Computed values

Compound & Method & Result \\
\hline
Σ3(112) iridium grain boundary with oxygen segregated to interstitial site 2 & r2SCAN (our DFT code, on a learned potential's structure) & specific resistance 0.743 fΩ m² \\
a Σ9(114) grain boundary in Mo & LDA (CP2K, unrelaxed, basis: double-ζ polarised, grid ry: 600, mesh ang: 28, reach ang: 12, transmission mesh ang: 130) & specific resistance 0.878 fΩ m² \\
Σ9(114) grain boundary in W with P at interstitial site 1 and C at interstitial site 3 & PET-MAD (a learned potential) & segregation energy per defect -2.33 eV; boundary energy -1.11 J/m²; excess volume 0.811 Å \\
oxygen on the (111) face of platinum subjected to -0.5% strain & RPA (VASP, free layers: 2, k points: 12, layers: 4) & O adsorption energy from 1/2 to 1 ML 0.66 eV \\
Ir Σ3(111) grain boundary with Si substituted at the loose site (2× supercell) & DFT-r2SCAN & segregation energy per defect -0.31 eV; excess volume 0.994 Å; specific resistance 0.792 fΩ m² \\
a Σ3(111) grain boundary in Mo with C in hole 3, in a 2-fold cell & r2SCAN (CP2K, on a learned potential's structure, mesh ang: 28, transmission mesh ang: 130) & specific resistance 0.888 fΩ m² \\
O hopping along O-Si⁴⁺-O in amorphous SiO2, model D (around 60: Si-O-Si 127° and 130°) & PET-MAD (a learned potential, repeats: 2x2x1) & migration barrier 2.10 eV \\
silicon diffusion via Si⁰-Si²⁺-O at the model A SiO2/Si(001) interface (entry 7, Si-Si bond length 2.40 Å, Si-O-Si bond angle 136°) & HSE06 (VASP, on a learned potential's structure, mesh: 2) & formation energy relative to the atom in crystalline Si 3.31 eV \\
a (11-23) grain boundary in Ru with C in hole 1 and S in hole 2 and its roomy atom taken out & DFT-r2SCAN & excess volume 1.04 Å; specific resistance 0.709 fΩ m² \\
(11-24) GB in ruthenium missing its loosely packed atom & r2SCAN (our DFT code, on a learned potential's structure) & specific resistance 0.621 fΩ m² \\
Σ11(113) boundary of iridium with H solute in interstice 1 & r2SCAN (our DFT code, on a learned potential's structure, mesh ang: 24, spin orbit: True) & segregation energy per defect -0.37 eV; boundary energy 0.0900 J/m² \\
+1.7%-strained Ir/Pt/Pd(111) surface (one Ir layer) with adsorbed oxygen & r2SCAN (VASP, free layers: 2, k points: 12, layers: 4, spin orbit: False) & O adsorption energy at 1/4 ML -2.52 eV; upright O vibration at 1/4 ML 424 cm⁻¹ \\
formation of H3Si–SiH2–PH2 from SiH2 and H3Si–PH2 by insertion & CCSD(T) (Psi4, basis: cc-pV(T+d)Z) & insertion barrier -5.97 kJ/mol \\
(10-11) ruthenium grain boundary containing an interstitial carbon impurity in cavity 3 & DFT-r2SCAN & segregation energy per defect -0.66 eV; excess volume 0.464 Å \\
Sn-doped a-Ni0.50Si0.50/Si contact (sample 4, dopant on Si site 3 in plane 5, with 4 Si neighbors) & HSE06+SOC & segregation energy from the bulk 0.06 eV; shift of the electron barrier -0.026 eV \\
migration of sulfur via Si⁰–Si³⁺–O in model H of the thick SiO2/Si(001) interface (entry 22: d(Si–Si) = 2.42 Å, ∠Si–O–Si = 142°) & DFT-HSE06 & energy change in the hop 2.74 eV \\